## amorphous indium gallium zinc oxide with an atomic ratio of In:Ga:Zn = 2:1:2, Zn atom (bonded to 4 O at 1.92 to 2.04 Å), defect-free, quenched sample 5
HSE06 on r2SCAN geometries results
remark: such values missed their lab check; a learned potential made the glass
⁶⁷Zn quadrupole coupling constant (C_Q): 21.0 MHz

## alpha-quartz SiO2 [P3221], Al on Si's site next to C on Si's site, in its lowest form at each charge
DD-r2SCAN results
remark: the supercell may bias an open shell's anisotropy; not checked against measurements
formation energy shift per percent of tensile biaxial (001) strain, q = +1, at EF = EV: 5 meV/%
rate of change of the formation energy with uniaxial-stress tensile strain along [100], q = +1, Fermi energy at the valence band edge, lowest value over orientations: -20 meV/%
strain coefficient of the formation energy (tension positive) for uniaxial loading along [100] with free lateral relaxation, most positive over orientations, charge +1, Fermi level at EV: 42 meV/%

## first transition state in the aqueous cleavage of the Si-C bond of Si(OH)3-CH3 (a cluster model of a low-k organosilicate) by acid hydrolysis with H3O⁺, 4 further explicit waters, etchant at 1 mol/L, dissociative path; at this point: Si-C breaks and H transfer
B3LYP-D4/C-PCM results
remark: a structure keeps a stray imaginary mode
Si–C_LG distance (LG: leaving group): 1.998 angstrom
absolute value of the imaginary frequency: 746 1/cm

## c-In2O3, Mo–vacancy defect pair (Mo(In)–V(In)), charge +1, spin 1/2, on the In site with 6 O at a mean 2.18 Å and the In site with 6 O at a mean 2.19 Å, about C1 symmetry, nucleus: In with 6 O at 2.11 to 2.27 Å, 2.22 Å from the atom with the most spin
DD-PBE0 on HSE06 geometries results
remark: this charge is never the stable one
site spin magnetisation (Voronoi-cell integration): -0.006 electrons

## non-crystalline In-Zn oxide of metal composition In:Zn = 5:1, defect-free
r²SCAN results
remark: such values missed their lab check; a learned potential made the glass
¹⁷O C_Q magnitude averaged over sites and over 7 quenched models: 2.94 MHz
¹⁷O ⟨abs(C_Q)⟩ (min over 7 quenched cells): 2.85 MHz
mean absolute ¹⁷O quadrupolar coupling constant C_Q (maximum of 7 quenched samples): 3.03 MHz
1σ variation of the mean ¹⁷O C_Q magnitude across 7 quenched samples: 0.07 MHz
mean size of the quadrupole coupling C_Q of ⁶⁷Zn, mean over 7 quenched samples: 20.6 MHz
mean size of the quadrupole coupling C_Q of ⁶⁷Zn, lowest of 7 quenched samples: 18.2 MHz

## O-vacancy defect near the interface of an amorphous Al2O3 film on amorphous SiO2, 1.2 Å into the amorphous Al2O3 from interface 1
r²SCAN results
remark: one site in one model; the glass itself may hold the carrier; the defect moves or rebonds away from this site; the same calculation in HSE06 missed its lab check
thermodynamic transition level ε(0/-2) relative to the valence band maximum of amorphous Al2O3: 4.17 eV

## reaction Zr(CH3O)(MeCp)(CH3)* → Zr(CH3O)(MeCp)* + CH3* on Si-terminated ZrSi2(021) (axes c < a < b)
r2SCAN+rVV10//rev-vdW-DF2 results
remark: the same calculation in rev-vdW-DF2 missed its lab check; DFT didn't follow the whole path
ETS − EIS, with the adsorbed reactant as initial state: 0.24 eV

## diffusion of the pair of substitutional Ag and a vacancy on Al sites along the Σ5 (210)[001] symmetric tilt grain boundary in L12 Al3Sc
r²SCAN results
remark: not checked against measurements
segregation energy referenced to the identical defect in bulk Al3Sc (negative values favor segregation): -1.45 eV